DFT results

crystal, system, method, remark, "q_IAO(N), charge state +4 [e]", "maximum on-site spin moment from Hirshfeld partitioning, on N, charge state +4 [μ_B]"
an O vacancy with added N near the interface of orthorhombic Hf0.5Zr0.5O2(100) on amorphous SiO2, 0.3 Å into the orthorhombic Hf0.5Zr0.5O2 from interface 1, HSE06 hybrid DFT, one site in one model; the passivant doesn't stay bonded at the defect, 0.16, 0.57